r²SCAN run on Ba₈Ti₄O₁₅(O₂) (P1) finished: E_form = -3.16 eV atom⁻¹
r²SCAN run on CaAu₈Al₄ (I4/mmm) finished: E_form = -0.48 eV atom⁻¹
r²SCAN run on CaLaTa₄N₈ (Amm2) finished: E_form = -1.44 eV atom⁻¹
r2SCAN+U run on Sr₂HfTiO₆ (P2₁/c) finished: E_form = -3.59 eV atom⁻¹
r²SCAN run on NaCa2CoN3 (Cmcm) finished: E_form = -0.60 eV atom⁻¹
HSE06 run on La₂NH₃ (I4̄2d) finished: E_form = -0.94 eV atom⁻¹
HSE06+D3 run on α-germanium selenide finished: E_form = -0.27 eV atom⁻¹; vs experimental value: formation enthalpy = -50.3 kJ/mol (298.15 K)
r2SCAN+rVV10 run on AsP3 (P21/m) finished: E_form = 0.03 eV atom⁻¹
r2SCAN+rVV10 run on Na₃C₂₆(BH₄)₂ (P3) finished: E_form = -0.12 eV atom⁻¹
r²SCAN run on Hf₂TaC₂Te (P3̄m1) finished: E_form = -0.78 eV atom⁻¹
r2SCANh run on PbLu₁₅Bi₁₅PdO₄₈ (R3) finished: E_form = -2.40 eV atom⁻¹
r2SCAN+rVV10 run on Zr₆AuBi₂ (P6̄2m) finished: E_form = -0.48 eV atom⁻¹
HSE06 run on LiScTi₂N₄ (Ccc2) finished: E_form = -1.59 eV atom⁻¹
HSE06+D3 run on CuBe₂AlTe₄ (I4̄2m) finished: E_form = -0.41 eV atom⁻¹
r2SCAN+rVV10 run on SrCdZn₃Se₅ (P2₁3) finished: E_form = -1.04 eV atom⁻¹
r2SCAN+U+rVV10 run on Bi₂CoO₃(SO₄) (Pbcm) finished: E_form = -1.52 eV atom⁻¹
r2SCAN+rVV10 run on TlSrBr₂Cl (Cmcm) finished: E_form = -1.96 eV atom⁻¹
r²SCAN run on Hf4TeO10 (P-1) finished: E_form = -3.20 eV atom⁻¹
r²SCAN run on Li4OBrCl (P4/nmm) finished: E_form = -1.93 eV atom⁻¹
r2SCAN+rVV10 run on LaYSe₃ (Pnma), spin polarisation off finished: E_form = -2.29 eV atom⁻¹
r²SCAN run on Ta₉W₆TlIn₂ (Cmcm) finished: E_form = -0.05 eV atom⁻¹
r²SCAN run on Ba₁₅Ti₁₆N₃₂ (P4mm) finished: E_form = -1.47 eV atom⁻¹
r²SCAN run on Fe₃CoAs₈ (P2/m) finished: E_form = -0.18 eV atom⁻¹
r²SCAN run on Ca₄TiSn₃O₁₂ (P1̄) finished: E_form = -2.73 eV atom⁻¹